1. manganese gold silicide (MnAuSi2) in P21/m, monoclinic: r2SCAN heat of formation -0.04 eV/atom
2. mercury tin arsenide (HgSnAs2) in R-3m, rhombohedral: r2SCAN+rVV10 modulus of rigidity 30 GPa, Young's modulus of elasticity 80 GPa
3. intermetallic Ti2Co3RhIn2 in P4/nmm, tetragonal: PBEsol incompressibility 183 GPa
4. FeAs2O4 in P42/mbc, tetragonal: r2SCAN+U+rVV10 largest atomic magnetic moment 3.43 μB, magnetization 0.00 T, energy by which FM order is favored over the best competing order -36.6 meV per magnetic atom
5. molybdenum technetium bromide (MoTcBr7) in P1, triclinic: r2SCAN+rVV10 theoretical density 4.48 g/cm³, energy relative to the most stable decomposition products 23 meV/atom, E_coh per atom 3.19 eV/atom
6. gadolinium copper oxide (GdCu3O3) in P2/c, monoclinic: r2SCAN atomic volume 13.9 Å3/atom
7. iron molybdenum oxide (FeMo3O6) in R3, rhombohedral: r2SCAN+U calculated electronic band gap 1.62 eV
8. Co2PdTa4Se12 in C2/m: r2SCAN+rVV10 calculated electronic band gap 0.00 eV
9. intermetallic SrZnSn5 in Cmc21, orthorhombic: r2SCAN theoretical density 5.58 g/cm³, energy relative to the most stable decomposition products 83 meV/atom, E_coh per atom 2.98 eV/atom, total DOS at the Fermi energy 0.04 per eV per atom
10. zirconium ruthenium oxide (ZrRu2O6) in P42/mnm, tetragonal: r2SCAN atomic volume 11.4 Å3/atom
11. nickel manganese telluride (NiMn2Te4) in P21/c, monoclinic: r2SCAN+rVV10 atomic volume 28.3 Å3/atom
12. La2Yb2Te5 in Pnma: r2SCAN+rVV10 atomic volume 33.6 Å3/atom